crystal & space group & system & functional & remark & result \\
\hline
H-terminated Ge(100)-(2×1) (one H per dimer atom) & - & band of the antisymmetric N-C stretch of CH3 bonded to N (3 modes per cell) at the reacting site after the step Ge-H* + Hf(NMe2)4 → Ge-Hf(NMe2)3* + HNMe2, lateral cell size 1.3 nm² & rev-vdW-DF2 & the product may have lower forms & harmonic vibrational frequency (intensity-weighted average) 1155 cm-1 \\
cubic iridium & #225 & decohesion at a (111) layer of beryllium atoms substituting for iridium, Be coverage 3.91 atoms nm⁻² or 1 per 4 primitive 1×1 cells, no net cell charge, cleavage through a 2.22 Å interlayer gap & r2SCAN meta-GGA & not checked against measurements & relaxed W_sep (total for the two surfaces) 5.16 J m⁻² \\
Ge at the Σ11 (113)[1-10] symmetric tilt grain boundary in fcc Cu & - & substituting on the most open Cu site, one solute atom per 0.85 nm² & r2SCAN meta-GGA & this method missed its lab check & solute segregation energy, referenced to a substitutional site in bulk Cu (negative values favour segregation) -0.14 eV \\
subsurface interstitial N under the Al-terminated Al3Ti(110) surface & - & the most weakly bound atom of an adsorbed layer of 5.7 N atoms/nm² (4 per cell), with the others left on the surface, most stable site up to 2.15 Å deep & rev-vdW-DF2 & - & N height above the topmost atoms of the clean surface -0.82 Å; d_min(N–Al) 1.88 Å; d_min(N–Ti) 1.89 Å; distance from N to its nearest N neighbor in the adlayer 2.88 Å; AIM atomic charge q_N -2.12 e \\
corundum (alumina) & - & complex formed by Al-site Ca and Al-site C, charge -1, spin 1/2, about C1 symmetry, nucleus: O with 1 C at 1.35 Å and 2 Al at 1.89 to 2.08 Å, 1.35 Å from the atom with the most spin & HSE06 hybrid DFT & - & smallest-magnitude principal value of the ¹⁷O hyperfine tensor -25.8 MHz; intermediate-magnitude principal value of the ¹⁷O hyperfine tensor -26.5 MHz; oxygen-17 hyperfine interaction tensor eigenvalue farthest from zero -64.3 MHz; core contribution to the ¹⁷O Fermi contact term 7.70 MHz \\
orthorhombic rhodium silicide & #62 & Rh-site Cd & PBEsol on r2SCAN geometries & not checked against measurements & solution energy of Cd relative to bulk Cd and bulk Rh 2.84 eV \\
tetragonal rutile tin dioxide & - & complex formed by a vacant Sn site and Sn-site Nb, charge -2, spin 1/2, about C1 symmetry, nucleus: Nb with 6 O at 1.80 to 2.17 Å, part of the defect, 5.02 Å from the atom with the most spin & r2SCAN on HSE06 geometries & not checked against measurements & CQ(⁹³Nb) 60.8 MHz \\
a shorted capacitor of polar (Pca21) Hf0.5Zr0.5O2 (111) between Ru(0001) electrodes & - & 6 cation planes thick, ordered alloy, hcp Ru strained to fit the film, abrupt single-domain model, polarization counted from cubic fluorite, with V in place of all the outermost cations and 1/2 O added for each outermost cation at its top interface, polarized toward the top interface & HSE06 band edges on the r2SCAN+rVV10 line-up & this method missed its lab check; sensitive to spin; the film became distorted at an interface & φBn at the interface where P points from the electrode into the film 2.33 eV; electron SBH at the interface on the head side of the polarization vector 3.05 eV; Φp (P pointing away from the interface) 3.41 eV; hole barrier Φh at the interface with positive bound polarization charge 2.68 eV \\
amine-functionalized monoclinic HfO2(001) (3.8 bridging NH2 per nm², 3.8 bridging OH per nm²) & - & band of the symmetric N-H stretch of NH2 bonded to two Hf (2 modes per cell) at the reacting site before the step N-H* + MoO2Cl2 → N-MoO2Cl* + HCl, lateral cell size 1.1 nm² & rev-vdW-DF2 & such values missed their lab check in r2SCAN+rVV10 & harmonic vibrational frequency (intensity-weighted average) 3377 cm-1 \\
gas-phase dissociation Co(CO)2(NO)(SMe2) → Co(CO)(NO)(SMe2) + CO & - & - & PBE0-D3(BJ)//ωB97X-D3(BJ) & not checked against measurements & 0 K bond dissociation energy 1.35 eV \\
oxidation of the Si–H bond in the SiGe cluster model SiH(GeH3)2–H by ClO⁻ in water & - & reactants plus 3 explicit H2O, etchant conc. 1 M, multistep oxidative route & LC-ωPBE-D3(BJ)/SMD//B3LYP-D4 & this method missed its lab check & complexation free energy at 25 °C (reactant complex minus separated reactants) 32.9 kJ/mol; Gibbs energy of activation Δ‡G for TS1 measured from the isolated reactants (formation of the Si-O bond, 25 °C) 55.2 kJ/mol; Gibbs energy of the addition intermediate at 25 °C measured from the isolated reactants 54.9 kJ/mol; free energy of the second transition state with respect to the isolated reactants, H–O bond making, Si–H bond breaking and O–Cl bond breaking, 25 °C 129.0 kJ/mol; relative free energy of the product complex (PC) at 25 °C, with the sum of the isolated reactants set to zero -365.2 kJ/mol \\
splitting of surface-bound HI into hydrogen and iodine adatoms on the (0001) face of ruthenium already carrying 2.0 CH2CHCHCH2 per square nanometer & - & simulation cell of 1.02 nm² in the surface plane & harmonic transition-state theory on optB88-vdW//rev-vdW-DF2 & the same calculation in rev-vdW-DF2 missed its lab check on clean surfaces' barriers; any barrier to entering the layer is left out & log₁₀ of the reaction probability per gas-surface collision at 300 °C, without blocking by the layer 0.0 \\